Calculations on a free-standing (-111) film of 3 cation layers cut from monoclinic (P21/c) Hf0.5Zr0.5O2 (Hf and Zr in alternate planes, with 4 × (O replaced by 2 F) on each face per 44 Å² cell) with r2SCAN+rVV10 (remark: not checked against measurements) yield a mean bond length of F bound to 1 cation (at the face with the lower vacuum level) of 1.88 Å, a mean Bader charge of F bound to 1 cation (at the face with the lower vacuum level) of -0.65 e, a mean bond distance from F to its 2 nearest-neighbor cations at the surface where the vacuum level is lower of 2.14 Å, an average QTAIM atomic charge of F coordinated to 2 cations at the surface with the lower vacuum level of -0.72 e, a mean bond distance from F to its 3 nearest-neighbor cations at the surface where the vacuum level is lower of 2.27 Å and an average QTAIM atomic charge of F coordinated to 3 cations at the surface with the lower vacuum level of -0.77 e.